{"compound": "N2H4* dissociation to NH2NH* + H* on F/Ru(0001) with 11.8 F atoms/nm²", "system": "1.02 nm² cell", "method": "rev-vdW-DF2", "remark": "not checked against measurements", "surface reaction energy ΔE, each adsorbate in its own cell [eV]": 1.04}